DFT results

With r2SCAN meta-GGA, we obtain for Sr₂La₂O₅(001) (Cmce) a surface energy of 0.99 J/m2. Calculations on Ta₅W₄(110) (I4/mmm) with r2SCAN+rVV10 yield a surface energy of 3.25 J/m2. With r2SCAN+rVV10, we obtain for Cu₂HgSnTe₃S(021) (Cm) a surface energy of 0.45 J/m2. Calculations on the (10-12) surface of Fe3Al2Ge (P-3m1) (no spin) with r2SCAN+rVV10 yield a surface energy of 2.62 J/m2. Calculations on the (11-1) surface of Li2Ga2TeS3 (C2) with r2SCAN+rVV10 yield a surface energy of 0.59 J/m2. Calculations on Pr₅Eu(010) (Cmmm) with r2SCAN meta-GGA yield a surface energy of 0.70 J/m2. Calculations on Ce₃GaC(111) (Pm3̄m) with r2SCAN meta-GGA yield a surface energy of 1.13 J/m2. Calculations on Hf₃Ta₂Ge₃(101̄1) (P6₃/mcm) with r2SCAN meta-GGA yield a surface energy of 2.18 J/m2. With r2SCAN meta-GGA, we obtain for V₆FeNi(110) (Pm3̄) a surface energy of 3.04 J/m2. With r2SCAN+rVV10, we obtain for TiNb₃O₆(101̄1) (R3̄) a surface energy of 1.09 J/m2. With r2SCAN meta-GGA, we obtain for the (110) surface of VCoSb (F-43m) a surface energy of 1.24 J/m2. Calculations on the (001) surface of TaMn3Pt12 (P4/mmm) with r2SCAN meta-GGA yield a surface energy of 2.10 J/m2. Calculations on Ca₈Mg₈(AsO₄)₇(SeO₄)F₈(110) (C2) with r2SCAN meta-GGA yield a surface energy of 1.04 J/m2. With r2SCAN+rVV10, we obtain for BaYAgSe₃(011) (Cmcm) a surface energy of 0.61 J/m2. Calculations on CoGa₁₅Bi₈P₈(201) (C2) with r2SCAN+rVV10 yield a surface energy of 0.74 J/m2. With r2SCAN meta-GGA, we obtain for Pb₂Y₂O₇(110) (Fd3̄m) a surface energy of 1.08 J/m2. Calculations on the (11-22) surface of SrSiTeO6 (P312) with r2SCAN+rVV10 yield a surface energy of 1.20 J/m2. Calculations on the (10-10) surface of Li12Ag6In (R-3) with r2SCAN meta-GGA yield a surface energy of 0.69 J/m2. With r2SCAN+rVV10, we obtain for MgHg₄Te₅(001) (I4̄m2) a surface energy of 0.24 J/m2. With r2SCAN meta-GGA, we obtain for the (102) surface of MgCu3 (Pmmn) a surface energy of 1.36 J/m2. Calculations on Sc₃TeSe(201̄) (P2₁/m) with r2SCAN meta-GGA yield a surface energy of 0.78 J/m2. Calculations on MgCdSi₂P₄(110) (I4̄) with r2SCAN meta-GGA yield a surface energy of 0.86 J/m2. With r2SCAN meta-GGA, we obtain for the (10-11) surface of Ti2Sn (P-62m) a surface energy of 1.35 J/m2. Calculations on YNb₂O₅N(113) (P1) with r2SCAN meta-GGA (remark: may be polar) yield a surface energy of 1.30 J/m2.